First-principles data

| formula | symmetry | theory | density [g/cm³] | energy above competing phases [meV/atom] | cohesive energy [eV/atom] |
|---|---|---|---|---|---|
| orthorhombic SrGe2O5 | #55 | r2SCAN | 5.60 | 42 | 5.19 |